Simulation summary

* CuAg(001) (space group #11), 6.0-Å-thick slab: r2SCAN meta-GGA mean NN distance 2.527 Å, film thickness measured between the outermost atomic centers 4.372 Å, separation of the closest pair of atoms 2.436 Å
* BiIn2NaI6 (space group #146), neutral In monovacancy (V(In)) (site 1 of 2), 30-atom host supercell: DFT (PBEsol) (remark: doubtful: the moment doesn't fit the electron count, so bands are partly filled on this k-mesh) net spin magnetic moment per cell 0.550 μB, largest atomic spin magnetic moment 0.101 μB
* WSi(101) (space group #129), 11.0-Å-thick slab: mBEEF WF 4.87 eV
* Al4Pt2Ti(10-11) (space group #166), 10.9-Å-thick slab: HSE12s N(E) within ~0.2 eV of EF 0.254 states/eV per atom, spin polarization near the Fermi level -11.49 %, largest atomic spin magnetic moment 0.939 μB
* Ga4Au3MgSr2 (space group #115), neutral Au monovacancy (V(Au)) (5-fold site), 30-atom host supercell: r2SCAN meta-GGA N(E) within ~0.4 eV of EF 0.449 states/eV per atom
* Pd2Pt4Nb, thin film exposing the (110) face, thickness: approx. 11 Å, indexing: ordered cell: DFT (PBEsol) N(E) within ~0.2 eV of EF 0.730 states/eV per atom
* Al3Ti4, thin film exposing the (0001) face, roughly 11 Å in thickness, outermost Al sites occupied by Ga: DFT (PBEsol) mean NN distance 2.707 Å, distance between the outermost atomic planes 8.994 Å, shortest interatomic distance between a substituted site and the remainder of the film 2.722 Å
* 1T-TiS2, substitutional Sn impurity at the Ti site (Sn(Ti)), sublattice concentration 1/9: HSE06+D3(BJ) substitutional energy 3.66 eV
* Ni3Si (space group #194), substitutional Pt impurity at the Ni site (Pt(Ni)), sublattice concentration 1/18: DFT (PBEsol) substitutional energy 0.25 eV
* PtIrLa3 (space group #12), substitutional Cu impurity at the Pt site (Cu(Pt)), sublattice concentration 1/6: SevenNet-0 (machine-learned potential) substitutional energy 2.04 eV
* Ta4NbW (space group P4/mmm): r2SCAN meta-GGA length of lattice vector a 3.270 Å, c-axis lattice parameter 9.884 Å, density 15.72 g/cm^3, mean NN distance 2.815 Å, separation of the closest pair of atoms 2.795 Å
* VSe2 (space group #64), 2D sheet, thickness of 2 layers: HSE06+D3(BJ) (remark: doubtful) calculated E_gap 0.67 eV
* CuSc4C2Sb (space group #187), substitutional Ge impurity at the Sb site (Ge(Sb)), sublattice concentration 1/4: DFT (PBEsol) substitutional energy 0.23 eV
* Zn2SiO4 (space group #121): DFT-LDA calculated smallest valence-to-conduction band gap at the same k-point 3.149 eV [measured: Zn2SiO4 (willemite, R-3): band gap 5.4 eV]
* NbRuO4 (space group #113), substitutional F impurity at the O site (F(O)) (next to 1 Nb and 2 Ru), sublattice concentration 1/16: HSE06 hybrid DFT (remark: doubtful: the cell isn't fully relaxed) substitutional energy -0.69 eV
* IrInO4 (space group P21/c), (001) surface, 5.2 Å film: r2SCAN+SOC calculated smallest valence-to-conduction band gap at the same k-point 0.295 eV
* Sr2NF (space group #227): DFT (PBEsol) lowest zone-center optical phonon frequency (negative if imaginary) 97.29 cm^-1
* Sc6Ru5Co (space group Immm), (001) surface, 20.0 Å film: HSE06 hybrid DFT (remark: doubtful: it includes the strain energy of another functional's geometry) surface energy per unit area 2.11 J/m^2
* RhAl3 (space group P63/mmc): r2SCAN meta-GGA N(E) within ~0.2 eV of EF 0.170 states/eV per atom
* Sc4ZrAg3 (space group P4/mmm), Pt substituting for Ag (14-fold site), 1 in 12: r2SCAN meta-GGA length of lattice vector a 3.318 Å, c-axis lattice parameter 15.08 Å, average distance from the dopant site to its 14 nearest neighbors 3.105 Å, ΔV/V (per-atom volumes) -0.757 %
* ilmenite-type SnZnO3(11-20), 10.6-Å-thick slab: BEEF-vdW (remark: doubtful: it includes the strain energy of another functional's geometry) surface energy per unit area 1.13 J/m^2
* TaCa5N4F2 (space group #38), neutral N monovacancy (V(N)) (4-fold site), 36-atom cell, μi = μi(pure element): r2SCAN meta-GGA (remark: doubtful: a missing or small moment may come from starting with too little spin, or none) defect formation enthalpy ΔHf 3.33 eV
* Mo2N3(010) (space group #8), 17.1-Å-thick slab: r2SCAN meta-GGA surface energy per unit area 2.46 J/m^2
* HgCdS2 (space group #122), neutral antisite Cd on the Hg sublattice (Cd(Hg)), 32-atom cell, μi = μi(pure element): DFT-LDA (remark: doubtful: it includes the strain energy of another functional's geometry) defect formation enthalpy ΔHf -0.78 eV
* MnIr3Al2 (space group P-3m1): HSE06 hybrid DFT (remark: doubtful: it includes the strain energy of another functional's geometry) ΔHf -0.95 eV atom⁻¹
* HgCd3S3Se (space group #8), substitutional Ga impurity at the Hg site (Ga(Hg)), sublattice concentration 1/4: r2SCAN meta-GGA substitutional energy -0.33 eV
* ZrHfAsP (space group #187), substitutional Se impurity at the P site (Se(P)), sublattice concentration 1/8: MACE-MPA-0 (machine-learned potential) substitutional energy 0.89 eV
* PtLa2Se (space group #194): DFT (PBEsol) ΔHf -1.45 eV atom⁻¹
* ZrNb5N6 (space group P-6m2): DFT (PBEsol) N(E) within ~0.4 eV of EF 0.251 states/eV per atom
* Al2Rh2Ca (space group #129), neutral Rh monovacancy (V(Rh)) (5-fold site), 30-atom cell, μi = μi(pure element): r2SCAN meta-GGA defect formation enthalpy ΔHf 2.18 eV
* Pt4Si (space group #129): OFR2 (remark: doubtful: it includes the strain energy of another functional's geometry) ΔHf -0.44 eV atom⁻¹
* Li7VN4 (space group P42/nmc), neutral V vacancy, 48-atom cell: HSE06 hybrid DFT calculated largest energy gap near the Fermi level 2.094 eV, calculated highest occupied to lowest unoccupied eigenvalue gap 0.080 eV, net spin magnetic moment per cell 5 μB, largest atomic spin magnetic moment 0.932 μB